Calculated properties

crystal & space group & case & method & remark & result \\
\hline
interstitial O near the orthorhombic Hf$_{0.5}$Zr$_{0.5}$O$_2$(100)/amorphous SiO$_2$ interface & - & 1.6 Å into the orthorhombic Hf0.5Zr0.5O2 from interface 2, bonded to 2 Hf + 1 O + 1 Zr at charge +2, bonded to 1 Hf + 2 Zr at charge -2 & r²SCAN & one site in one model; includes a wider rearrangement of the stack; the defect moves or rebonds away from this site; the same calculation in HSE06 missed its lab check & defect effective U parameter centered on charge state 0 1.46 eV; defect effective U parameter centered on charge state -1 -0.98 eV \\
amorphous In-Ga-O with In:Ga = 1:5 & - & O atom (bonded to 1 In and 2 Ga; 2.95 Å from the defect) at an O vacancy (charge +2; the missing O was bonded to 4 Ga; nearest metals Ga at 2.1 Å, Ga at 2.3 Å, Ga at 2.4 Å, Ga at 2.7 Å and Ga at 3.1 Å) & r²SCAN & such values missed their lab check; a learned potential made the glass; includes a lasting rearrangement of the glass & C_Q (e²qQ/h) of ¹⁷O 6.84 MHz; electric field gradient asymmetry parameter 0.49 \\
pristine Cu(100) & - & ordered monolayer of the alcohol C4H10O (R-OH → RO* + ½ H2, R = butyl), 5.26 molecules per square nanometre, with 2 in the computational cell & rev-vdW-DF2 & this kind of calculation missed its lab check & monolayer height, measured from the uncoated surface's highest atom to the molecules' highest atom with H omitted 5.5 Å \\
bilayer of WSiGeN4 (N-Si-N-W-N-Ge-N from the bottom) in AbBcBbA CaAbAaC stacking & - & site letters run upward through the stack, cations lowercase and anions uppercase & r2SCAN+rVV10 & - & spacing of the atomic planes bounding the van der Waals gap 2.909 Å; ω$_{shear}$ (rigid layers) 16.2 cm⁻¹; interlayer breathing mode frequency in the rigid-layer approximation 26.8 cm⁻¹ \\
the gas-phase dissociative ionization e⁻ + TePhCl → TePh⁺ + Cl + 2 e⁻ & - & - & r2SCAN-D4//ωB97X-D3(BJ) & not checked against measurements & 0 K thermochemical limit for the reaction 10.37 eV \\
the gas-phase ligand exchange WH3(O)F + BH3 → WH4(O) + BH2F & - & - & PW6B95-D3(BJ)//ωB97X-D3(BJ) & not checked against measurements & heat of reaction ΔH at 298 K 44.6 kJ mol⁻¹ \\
BaZrO$_3$ (perovskite, 8 f.u.) with Nd-for-Ba substitution (×2) and Ba vacancy (×1) & - & lowest-energy configuration found, zero stress, Pmm2, pseudocubic axes a ≤ b ≤ c & GGA-PBEsol & the same calculation in PBEsol on the r2SCAN+rVV10 structure missed its lab check & clamped-ion permittivity ε$_∞$,a 4.82; ε$_∞$ (E ∥ b) 4.91; optical-frequency dielectric constant for E ∥ c 4.90 \\
subsurface O_i in ZrSi$_2$(021) (Si termination) & - & axes c < a < b, the most weakly bound atom of an adsorbed layer of 9.8 O atoms/nm² (6 per cell), with the others left on the surface, most stable site 2.58 to 5.16 Å deep & BEEF-vdW on rescaled rev-vdW-DF2 geometries & the same calculation in rev-vdW-DF2 missed its lab check on pure metals & E$_{rel}$ with respect to O_ads 2.09 eV \\
pyridine adsorbed on fluorinated bixbyite In2O3(111), with 10.1 F per nm² & - & molecular adsorption, coverage 0.56 nm⁻² & HSE06-D3//r2SCAN+rVV10 & not checked against measurements; one of several forms of this termination & electronic adsorption energy ΔE$_{ads}$, exothermic negative -1.70 eV \\
beta-Ga2O3 & C2/m & Be on Ga's site next to Ge on Ga's site, charge 0, on the Ga site with 4 O at 1.84 to 1.87 Å & r²SCAN & - & net atomic charge from Bader analysis for one O atom 3.1 Å from the center of the defect -1.29 e; net atomic charge from Bader analysis for one Ga atom 3.5 Å from the center of the defect 1.99 e; net atomic charge from Bader analysis for one O atom 3.6 Å from the center of the defect -1.30 e; mean Bader charge on 2 Ga atoms at 4.1 Å from the defect centre 1.98 e; net atomic charge from Bader analysis for one Ga atom 4.4 Å from the center of the defect 1.91 e; net atomic charge from Bader analysis for one Ga atom 4.6 Å from the center of the defect 1.91 e \\
gaseous Co(EtCp)H & - & name: (ethylcyclopentadienyl)hydridocobalt & binary-encounter-Bethe (BEB) theory on G0W0 levels//ωB97X-D3(BJ) & not checked against measurements & k$_{ion}$ (Maxwellian electrons, k$_{BT}$ = 2 eV) 7.1e-16 m³/s; k$_{ion}$ (Maxwellian electrons, k$_{BT}$ = 3 eV) 4.9e-15 m³/s; k$_{ion}$ (Maxwellian electrons, k$_{BT}$ = 5 eV) 2.9e-14 m³/s; k$_{ion}$ (Maxwellian electrons, k$_{BT}$ = 10 eV) 1.4e-13 m³/s \\
bare (10$\bar{1}$0) facet of GaN & - & band of the Si-N stretch of N bonded to three Ga and Si (mixed with the symmetric Ga-N stretch of N bonded to three Ga and Si; one mode per cell) at the reacting site after the step SiMe3(NMe2) → SiMe3* + NMe2*, cell covering 1.0 square nanometres & rev-vdW-DF2 & not checked against measurements; the product may have lower forms & infrared intensity per cell for polarization perpendicular to the surface 51 km/mol \\
monoclinic ZrO$_2$ & - & interstitial H neighboring a Mg-for-Zr substitution, charge 0, spin 1/2, about C1 symmetry, nucleus: O with 2 Zr at 2.08 to 2.12 Å and 1 O at 2.35 Å, with the most spin & r2SCAN on HSE06 geometries & this charge is never the stable one & C$_Q$(¹⁷O) -11.3 MHz; net unpaired spin inside the atomic Voronoi polyhedron 0.654 electrons \\
amorphous In-Zn-O with In:Zn = 5:1 & - & Zn atom (bonded to 4 O; 3.99 Å from the defect) at an O vacancy with one H 3.7 Å away (charge -1; as H on metal; the missing O was bonded to 3 In; the metals nearest to the vacant site are In at 1.9 Å, In at 2.0 Å, In at 2.4 Å, In at 2.7 Å and Zn at 4.0 Å) & LAK on r2SCAN geometries & such values missed their lab check; a learned potential made the glass; the structure isn't a minimum in HSE06; it may ionize in a larger cell; metals trap two of the electrons, and in HSE06 such forms are almost never as stable as charge +1 & ⁶⁷Zn quadrupole coupling constant (C_Q) -18.9 MHz \\
Si$_3$N$_4$ on (111)-oriented Si & - & N atom (bonded to 3 Si at 1.71 to 1.76 Å; 3.9 Å from the defect's centre; 4.3 Å into the amorphous Si3N4 from the interface) at an N vacancy (charge +1; 3.6 Å into the amorphous Si3N4 from the interface) in a stack & r2SCAN ΔSCF on HSE06 geometries & atoms' shifts narrowly missed their lab check; one small model of the interface; atoms move off their sites & N 1s CLS vs. the same atom with the defect absent 0.87 eV \\
initially bare Al(100), then modified (added Cl: 6.3 per nm²) & - & recoil ejection of AlCl from the surface, kick along the outward normal to the group fragment of 1 Al and 1 Cl as a whole with ligands that it shared with its neighbours, which has 7 Al-Al and 1 Cl-Al bonds to the surface and whose Al lies 5.03 Å below the highest atom, 1.27 nm² cell at 0 K & r2SCAN molecular dynamics & not checked against measurements & outward kinetic energy left to the fragment of 1 Al and 1 Cl once it has escaped (estimated after a recoil of 4.885 eV) 0.25 eV; outward kinetic energy left to the fragment of 1 Al and 1 Cl once it has escaped (estimated after a recoil of 5.03 eV) 0.35 eV; outward kinetic energy left to the fragment of 1 Al and 1 Cl once it has escaped (estimated after a recoil of 5.333 eV) 0.54 eV; outward kinetic energy left to the fragment of 1 Al and 1 Cl once it has escaped (estimated after a recoil of 6.054 eV) 1.10 eV \\
A-type La$_2$O$_3$ & - & Co-for-La substitution, total magnetization (μB): 5 for q = +3, 6 for q = +2 & HISS & the same atoms are lower as another defect; may be a broken-symmetry spin state; the spin is unsure; such values missed their lab check & vertical photoluminescence energy for electron capture at charge +3 3.61 eV \\
a single W adatom on two layers of pseudomorphic Ag on Pt(111) & - & - & transition-state theory on RPBE with PBEsol's prefactor & not checked against measurements; the added element's arrangement is assumed; only a scale, as the barrier is under 3 kT & adatom hop rate per path along the easy diffusion direction at 25 °C 3.5e+11 s⁻¹; adatom hop rate per path along the easy diffusion direction at 100 °C 4.6e+11 s⁻¹; adatom hop rate per path along the easy diffusion direction at 250 °C 6.2e+11 s⁻¹; adatom hop rate per path along the easy diffusion direction at 400 °C 7.4e+11 s⁻¹ \\
amorphous indium gallium zinc oxide (In:Ga:Zn = 5:1:6 in atomic ratio) with interstitial hydrogen & - & Δμ = 0 relative to ½H$_2$, E$_F$ = CBM, sample 2 with 162 atoms & HISS & a learned potential made the glass; not checked against measurements & formation energy of the energetically most favourable site, charge +1 -1.00 eV \\
4H-SiC & P6$_3$mc, #186 & vanadium-for-Si substitution, 4H host, defect of charge +1 at the Si site having 4 C atoms between 1.89 and 1.90 Å away & r²SCAN & - & mean Bader charge on 4 C atoms at 1.9 Å from the defect centre -2.33 e; mean Bader charge on 11 Si atoms at 3.1 Å from the defect centre 2.72 e \\
adsorbed MoH on the Mo–Si-terminated t-MoSi$_2$(110) surface (t = tetragonal) & - & - & rev-vdW-DF2 & this method missed its lab check & formation energy using bulk molybdenum and the gas-phase H$_2$ molecule as references 1.35 eV \\
amorphous In-Ga-Zn-O (In:Ga:Zn = 2:3:1) & - & O atom (bonded to 3 In and 1 Zn at 2.01 to 2.17 Å), undefected host, quenched structure no. 5 & r2SCAN with semicore states & such values missed their lab check; a learned potential made the glass & C_Q (e²qQ/h) of ¹⁷O 0.90 MHz \\
amorphous In-Ga-Zn-O (In:Ga:Zn = 3:2:1) & - & Zn atom (with a share of the trapped electrons; neighbours O at 2.02, 2.06 and 2.10 Å; nearest metal Ga at 2.71 Å; 1.48 Å from the defect) at an O vacancy (charge 0; the missing O was bonded to 2 In, 1 Ga and 1 Zn; nearest metals Zn at 1.5 Å, Ga at 1.7 Å, In at 2.2 Å, In at 2.7 Å and In at 3.2 Å) & LAK ΔSCF on r2SCAN geometries & not checked against measurements; a learned potential made the glass & core-electron binding energy shift ΔCEBE of Zn 2p from the Zn mean in the defect-free film 0.41 eV \\
reaction NiH(tmeda)Cl* + H* → Ni(tmeda)Cl* + H2* on Al-terminated Ni2Al3(10-11) & - & tmeda: tetramethylethylenediamine & rev-vdW-DF2 & - & d(Ni–H) at the transition state for the bond being cleaved 1.90 Å; H–H distance of the newly forming bond in the transition structure 1.00 Å; transition-state imaginary-mode wavenumber with immobile slab atoms, sign dropped 798 cm⁻¹; Q$_{ads}$^TS (Bader, net) -2.64 e; ΔE$_{ZPE}$‡ for the forward reaction -0.10 eV \\